Computed values

Al8SbAs7 in F-43m, Al-site Mo, ordered-alloy host, Wyckoff position 16e, coordinated by 3 As and 1 Sb (mean bond length 2.49 Å) by r²SCAN with HSE06 band edges (remark: a further charge may be stable) => highest stable charge state 1 e, minimum stable charge q_min 0.00 e